First-principles data

We ran the study of adsorption in BEEF-vdW (on RPBE's structures) on the (10-10) trigonal TiVSiC surface (P-3m1) and found that its Bayesian error estimate σ for the adsorption energy of hydrogen (BEEF-vdW) is 0.18 eV, its BEEF-vdW ensemble standard deviation of the OH adsorption energy is 0.24 eV and its BEEF-vdW ensemble uncertainty in the adsorption energy difference between H and OH is 0.13 eV.

We ran the study of adsorption in BEEF-vdW (on RPBE's structures) on the (0001) hexagonal sodium iron germanide NaFe₆Ge₆ surface (P6/mmm) (slab: large) and found that its Bayesian error estimate σ for the adsorption energy of hydrogen (BEEF-vdW) is 0.05 eV, its Bayesian error estimate σ for the adsorption energy of nitrogen (BEEF-vdW) is 0.23 eV and its BEEF-vdW error estimate for the adsorption energy of hydrogen relative to that of nitrogen is 0.21 eV.